Task: estimate the r2SCAN result for Cu2 Na1 S2 [P-3m1].
Answer: magnetization M 0.00 μB/atom

Task: estimate the r2SCANh result for marcasite-type ruthenium diantimonide.
Answer: magnetization M 0.00 μB/atom

Task: estimate the r2SCAN result for Ag1 In1 Mg2 Se4 [Pmn21].
Answer: magnetization M 0.00 μB/atom

Task: estimate the HSE06 result for Ag1 Al1 Cd2 S4 [Pmn21].
Answer: magnetization M 0.00 μB/atom

Q: What does r2SCAN+U give for Ag1 As7 Mn6 O24 [P21/m]?
A: The magnetization M is 0.00 μB/atom.

Task: estimate the r2SCAN result for Al1 Fe2 Tm1 [Pmma] (remark: 4f moments left out; the magnetic order is undecided).
Answer: magnetization M 1.06 μB/atom

Task: estimate the r2SCAN result for Sr6Ru3O14 [P3] (remark: the magnetic order is undecided).
Answer: magnetization M 0.00 μB/atom

Q: What does r2SCAN give for Pd72 Pt1 Si23 [P1]?
A: The magnetization M is 0.00 μB/atom.

Task: estimate the r2SCAN+rVV10 result for In2 Mg3 Sr1 [P6/mmm].
Answer: magnetization M 0.00 μB/atom

Task: estimate the r2SCAN result for CdIn2SiN4 [I-42m].
Answer: magnetization M 0.00 μB/atom

Task: estimate the r2SCAN result for Ba2 Cd1 O3 [Immm].
Answer: magnetization M 0.00 μB/atom

Q: What does PBEsol give for B2 Lu1 Ru1 [Pnma]?
A: The magnetization M is 0.00 μB/atom.

Q: What does r2SCAN give for Tc2 Ti1 V1 [Fm-3m]?
A: The magnetization M is 0.00 μB/atom.

Task: estimate the r2SCAN+rVV10 result for zb-chromium arsenide.
Answer: magnetization M 1.50 μB/atom
Measurements on CrAs (zincblende, F-43m) find a saturation moment per atom of 1.5 μB (film, 300 K, epitaxial on GaAs(001), field in plane, SQUID magnetometry).

Task: estimate the r2SCAN result for TcBe3 [P4/mmm] (remark: the magnetic order is undecided).
Answer: magnetization M 0.00 μB/atom

Q: What does r2SCAN+rVV10 give for Ba1 In1 Sb1 [P4/nmm]?
A: The magnetization M is 0.00 μB/atom.

Q: What does r2SCAN give for ScHf7O16 [Fm-3m]?
A: The magnetization M is 0.00 μB/atom.

Q: What does r2SCAN+rVV10 give for As1 In2 Se1 [P4/mmm]?
A: The magnetization M is 0.00 μB/atom.

Q: What does r2SCAN+rVV10 give for N1 O2 Ra1 Ta1 [P4/mmm]?
A: The magnetization M is 0.00 μB/atom.

Task: estimate the r2SCAN result for As2 Ni1 Tm2 [P63/mmc] (remark: 4f moments left out).
Answer: magnetization M 0.00 μB/atom

Task: estimate the r2SCAN+rVV10 result for Nb8 Pt1 Se20 [C2/m].
Answer: magnetization M 0.00 μB/atom

Task: estimate the r2SCAN+rVV10 result for Ag1 In1 Mg1 Se3 [C2221].
Answer: magnetization M 0.00 μB/atom

Task: estimate the r2SCAN result for CaMg5 [P-62m].
Answer: magnetization M 0.00 μB/atom

Task: estimate the r2SCAN result for Cu2 Ni15 Y2 [R-3m].
Answer: magnetization M 0.36 μB/atom

Q: What does r2SCAN give for Mo6 Nb3 W1 [P21/m]?
A: The magnetization M is 0.00 μB/atom.

Task: estimate the r2SCAN result for F6 Pd1 Zn1 [R-3].
Answer: magnetization M 0.00 μB/atom

Q: What does PBEsol give for La4Ga2O9 [P21/c]?
A: The magnetization M is 0.00 μB/atom.

Q: What does r2SCAN+rVV10 give for AgCSeO3F3 [R-3]?
A: The magnetization M is 0.00 μB/atom.

Task: estimate the r2SCAN result for Bi2 Fe1 Ga1 O6 [P1].
Answer: magnetization M 0.00 μB/atom

Task: estimate the HSE06+D3 result for HgGa4Sb4Te [R3m].
Answer: magnetization M 0.00 μB/atom

Q: What does HSE06 give for O6 Sn2 Zr1 [P-31m]?
A: The magnetization M is 0.00 μB/atom.

Task: estimate the r2SCAN+rVV10 result for CoCr3Te8 [C2/m].
Answer: magnetization M 0.00 μB/atom